Computed values

At the DFT (PBE) level, Sn₄GeCSi₁₀ [No. 6] shows a formation energy of 0.2 eV/atom. At the r2SCAN meta-GGA level, rutile-type zirconia(100) (9.8 Å film) (remark: doubtful: it includes the strain energy of another functional's geometry) shows a surface energy of 1.3 J/m2. When ZrO2 (amorphous) is measured, the mean surface energy is 0.5 J/m² (surface in air, drop solution calorimetry). At the PBE+D3(BJ) level, a 2D slab of rhombohedral bismuth selenide [No. 166] (1 layer) shows an ionization energy of 5.9 eV. According to AM05, the point defect Sb_Cd (site 1 of 4) in Cd₆SSe₅ [No. 146] (1 in 12) (remark: doubtful: it includes the strain energy of another functional's geometry) has a substitution energy of 2.2 eV. According to DFT (PBE), the (100) face of iridium cobalt nickel silicide (IrCoNiSi₆) [No. 44] (7.6 Å film) has a theoretical band gap of 0.0 eV. At the r2SCAN meta-GGA level, Hf₂CN(010) [No. 12] (8.1 Å film) (remark: doubtful) shows a density of states within about 0.2 eV of the Fermi level of 0.317 states/eV per atom. According to DFT (PBEsol), a (001)-cut slab of Cu-Au-Sn compound CuAuSn (about 13 Å thick ({001} on the underlying tetragonal axes), with Sb for the outermost Sn) has a work function of 4.7 eV. According to DFT (PBEsol), the Ni-Cu-Au compound Ni₂CuAu₅ [No. 10] (remark: doubtful: the average over energy may be far from the value at the Fermi level itself, and can even change the other way) has a density of states within about 0.4 eV of the Fermi level of 0.672 states/eV per atom.